1. Fe2B(001)/ZnSiN2(010): r2SCAN+rVV10 with HSE06 band edges (remark: this method failed a lab check: a barrier's change between two metals on one substrate) Schottky barrier to the conduction band 1.83 eV, Schottky barrier to the valence band 3.05 eV
2. Pb/AlGaSb2(110) stack: r2SCAN with HSE06 band edges (remark: this method failed a lab check: a barrier's change between two contacts on one III–V crystal; this method failed a lab check: a barrier's change between two nitrides or other such compounds on Si or Ge) Schottky barrier to the conduction band 0.67 eV, Schottky barrier to the valence band 0.18 eV
3. MgTe(10-10)/SrMg2N2(10-11) heterojunction: r2SCAN+rVV10 with HSE06 band edges VBO (film relative to the substrate) -1.01 eV, CBO (film relative to the substrate) -0.84 eV
4. Gd/4H-SiC(000-1) stack: r2SCAN interface energy per unit area 0.72 J m-2
5. In(101) on CaF2(111) (fluorite structure): r2SCAN+rVV10 with HSE06 band edges Schottky barrier to the conduction band 3.37 eV
6. cubic ZrO2(111)/Te2O5(10-1) heterojunction: r2SCAN+rVV10 with HSE06 band edges VBO (film relative to the substrate) 0.01 eV, CBO (film relative to the substrate) 1.67 eV
7. Al0.125Ga0.875As0.5625P0.4375/Ge1−xSnx (x = 0.03125) interface, (110) orientation, at the in-plane lattice constant of Ge: HSE06+SOC (remark: this method failed a lab check: barrier for electrons) CBO (second layer relative to the first layer) -0.269 eV
8. Pnma LaYO3(001) on Fd-3m C(110): r2SCAN+rVV10 with HSE06 band edges VBO (film relative to the substrate) -2.04 eV, CBO (film relative to the substrate) -0.99 eV